With PBEsol, we obtain for orthorhombic MnCd6 (space group Cmcm) a mean atomic volume of 19.9 A^3/atom. With PBEsol, we obtain for rhombohedral RhCo5Ni (space group R3m) a mean atomic volume of 11.0 A^3/atom. Calculations on Rb2MgCrH6 (space group P-3m1) with PBEsol yield a mean atomic volume of 15.6 A^3/atom. With r2SCAN, we obtain for orthorhombic Sr2Ag (space group Pnma) a mean atomic volume of 38.4 A^3/atom.